Computed values

- SrPbSn2O6 in Amm2: MACE-MPA-0 (machine-learned potential) mean atomic volume 14.1 Å^3/atom